We ran HSE06 hybrid DFT on AgZn₅ (#189) and found that its theoretical energy band gap is 0.00 eV.